Calculated properties

Q: What does BLYP give for the Ca-Ti-Ir compound CaTi2Ir2 (I4/mmm)?
A: The density of electronic states g(E) within roughly 0.2 eV on either side of the Fermi level is 0.843 states/eV per atom.

Q: What does DFT-PBEsol give for the (001) surface plane of zirconium molybdenum germanide ZrMoGe (Pnma) (16.6 Å thick film)?
A: The density of electronic states g(E) within roughly 0.2 eV on either side of the Fermi level is 0.552 states/eV per atom.

Task: estimate the GAM result for the Mg-Zr-Zn compound MgZr5Zn4 (P4/mmm).
Answer: density of electronic states g(E) within roughly 0.2 eV on either side of the Fermi level 0.410 states/eV per atom

Q: What does HSE12 give for a (0001)-oriented slab of Pt-Cu compound Pt2Cu (roughly 13 angstroms thick) (remark: doubtful)?
A: The density of electronic states g(E) within roughly 0.2 eV on either side of the Fermi level is 0.532 states/eV per atom.

Task: estimate the SG4 result for the Zr-Ni-Al compound ZrNi2Al5 (I4/mmm).
Answer: density of electronic states g(E) within roughly 0.2 eV on either side of the Fermi level 0.309 states/eV per atom

Task: estimate the HISS result for the Ag-Al compound AgAl3 (P4/nmm).
Answer: density of electronic states g(E) within roughly 0.2 eV on either side of the Fermi level 0.252 states/eV per atom

Q: What does DFT-HSE06 give for the (110) surface plane of Fe-Ga-Al compound Fe4GaAl5 (P4/mmm) (8.2 Å thick film)?
A: The density of electronic states g(E) within roughly 0.2 eV on either side of the Fermi level is 0.197 states/eV per atom, the spin polarisation in the vicinity of the Fermi level is 8.84 % and the maximum site-projected spin moment is 2.908 μB.

Task: estimate the DFT-PBEsol result for the (0001) surface of Ca3Mg4Y2 (P-3m1) (10.2 Å film) (remark: doubtful).
Answer: density of electronic states g(E) within roughly 0.2 eV on either side of the Fermi level 1.026 states/eV per atom

Task: estimate the DFT-HSE06 result for the (010) surface of Cu2AsSe2S (Cmc21) (11.0 Å film).
Answer: density of electronic states g(E) within roughly 0.2 eV on either side of the Fermi level 0.435 states/eV per atom

Q: What does optB88-vdW give for a two-dimensional structure of Sc3CF3 (R-3) (1 layer thick)?
A: The density of electronic states g(E) within roughly 0.2 eV on either side of the Fermi level is 0.426 states/eV per atom.

Q: What does DFT-PBEsol give for the (100) surface of BaIr2As2 (I4/mmm) (4.0 Å film)?
A: The density of electronic states g(E) within roughly 0.2 eV on either side of the Fermi level is 0.915 states/eV per atom.

Task: estimate the v2-sregTM result for the (001) surface plane of Y-Ir compound Y5Ir2 (C2/c) (7.1 Å thick film).
Answer: density of electronic states g(E) within roughly 0.2 eV on either side of the Fermi level 1.037 states/eV per atom

Task: estimate the DFT-HSE06 result for Y2CrMoCSi2(010) surface (Cm) (7.4 Å thick film).
Answer: density of electronic states g(E) within roughly 0.2 eV on either side of the Fermi level 0.217 states/eV per atom

Q: What does DFT-HSE06 give for the (100) surface plane of Mg-Ru-Ga compound MgRuGa (Amm2) (14.7 Å thick film)?
A: The density of electronic states g(E) within roughly 0.2 eV on either side of the Fermi level is 0.283 states/eV per atom.

Task: estimate the DFT-PBEsol result for the (110) surface plane of Au-Cu compound Au5Cu (P4/mmm) (6.1 Å thick film) (remark: doubtful).
Answer: density of electronic states g(E) within roughly 0.2 eV on either side of the Fermi level 0.369 states/eV per atom

Q: What does OFR2 give for the (0001) surface plane of lanthanum palladium phosphide La2Pd6P (R-3m) (22.6 Å thick film)?
A: The density of electronic states g(E) within roughly 0.2 eV on either side of the Fermi level is 0.512 states/eV per atom.